First-principles data

Pt(111)/ML MoS2 contact by r2SCAN+rVV10 with HSE06 band edges (remark: this method failed a lab check: a barrier's change between two contacts, against spectra) → electron Schottky barrier 0.896 eV, hole Schottky barrier 1.181 eV
Zr3Au/6H-SiC(000-1) by r2SCAN with HSE06 band edges (remark: this method failed its lab check) → electron Schottky barrier 0.96 eV, hole Schottky barrier 1.95 eV
hexagonal Ho(0001)/SiO2(101) (P4_12_12) Schottky contact by r2SCAN+rVV10 with HSE06 band edges (remark: this method failed a lab check: a barrier's change between two metals on one substrate; 4f levels left out) → electron Schottky barrier 1.65 eV, hole Schottky barrier 5.90 eV
PtSn/AlN(000-1) by r2SCAN with HSE06 band edges (remark: this method failed its lab check) → electron Schottky barrier 3.13 eV, hole Schottky barrier 2.47 eV
ZrSi2 on InGaP2(001) by r2SCAN with HSE06 band edges (remark: this method failed a lab check: a barrier's change between two contacts on one III–V crystal; this method failed a lab check: a barrier's change between two nitrides or other such compounds on Si or Ge) → electron Schottky barrier 0.89 eV, hole Schottky barrier 0.84 eV
film of Sn(100) on antifluorite-type Li2O(111) by r2SCAN+rVV10 with HSE06 band edges → electron Schottky barrier 5.09 eV
a-Ti0.9Sc0.1O1.95 on a Ge substrate by r2SCAN with hybrid band edges (remark: a learned potential made the glass; this method failed its lab check) → ΔE_c (Ti0.9Sc0.1O1.95 minus Ge) 1.274 eV, ΔE_v (barrier for holes from Ge into Ti0.9Sc0.1O1.95) 2.876 eV
film of Ag(111) on Sr-terminated orthorhombic perovskite-type SrSnO3(010) by r2SCAN+rVV10 with HSE06 band edges → electron Schottky barrier 1.03 eV